Simulation summary

IrWO5 in Amm2, neutral oxygen vacancy (next to 2 W), vs. pure elements, 28 atoms/cell; GGA-PBEsol; defect formation enthalpy ΔH_f 5.0 eV
NiAs-type SnCu in P63/mmc, neutral oxygen interstitial, supercell size: 32 atoms, chemical potential limit: Cu-rich; GGA-PBE (remark: doubtful: it includes the strain energy of another functional's geometry); defect formation enthalpy ΔH_f 0.3 eV